PBEsol on HSE06 geometries gives a Mn dopant on an Al site in wurtzite AlN (P63mc) (net charge +2, S = 1 spin state, roughly trigonal (C_3v)) an integrated spin density summed over all Al sites of 0.10 electrons, an integrated spin density summed over all Mn sites of 1.76 electrons and an integrated spin density summed over all N sites of 0.13 electrons.
DD-PBE0 on HSE06 geometries gives Pt at an interstitial site in alpha-Al2O3 (R-3c) (q = -1, S = 1/2, approximately C1 symmetry) (remark: this charge is never the stable one) an integrated spin density summed over all Al sites of 0.22 electrons, an integrated spin density summed over all O sites of 0.56 electrons and an integrated spin density summed over all Pt sites of 0.22 electrons.